| crystal | system | functional | remark | excess specific resistance relative to the clean boundary [fΩ m²] | RA [fΩ m²] | mean electron reflection probability [%] | Landauer–Büttiker conductance per unit area [×10¹⁵ S/m²] |
|---|---|---|---|---|---|---|---|
| P at the Σ3 (112)[1-10] symmetric tilt grain boundary in fcc Rh | interstitial, 5.65 solute atoms per nm² | r²SCAN + Landauer transport | this method missed its lab check on pure metals' clean boundaries; may not be converged | 0.118 | 0.485 | 52.9 | 1.090 |